First-principles data

[RPBE at r2SCAN's lattice] BN [F-43m, no. 216], complex of a boron vacancy and a carbon-on-boron substitution (V_B–C_B), charge -1, Cs symmetry, atom: the defect's C, with 4 N as neighbours: largest wavenumber from the one-atom partial Hessian (rest of the lattice frozen) = 1018 cm^-1
[DFT-r2SCAN] rock-salt MgO, complex of a scandium-on-magnesium substitution and a boron-on-magnesium substitution (Sc_Mg–B_Mg), charge -1, Cs symmetry, atom: the defect's B, with 1 O, 2 Mg and 1 Sc as neighbours: largest wavenumber from the one-atom partial Hessian (rest of the lattice frozen) = 828 cm^-1, Einstein-oscillator wavenumber ν̃_E for one atom vibrating along its second-stiffest axis in an otherwise rigid lattice = 547 cm^-1, single-atom vibrational frequency in the softest direction with all other atoms frozen = 473 cm^-1